We ran r2SCAN+rVV10 on tetragonal (P42/nmc) HfO2 (clamped to the polar phase's (001) plane at 0% biaxial strain, in its own lowest orientation) and found that its mean qB(Hf) is 2.74 e and its mean qB(O) is -1.37 e.
We ran PBEsol on an adsorbed molybdenum atom on the (321) facet of bcc molybdenum (without surface reconstruction) (remark: the same calculation in r2SCAN missed its lab check) and found that its migration barrier along [-111] is 0.67 eV, its Ea (E_f + Em) for diffusion along [-111] is 1.30 eV, its activation energy for migration across [-111] is 1.65 eV and its diffusion activation energy EA ⊥ [-111] (formation plus migration) is 2.28 eV.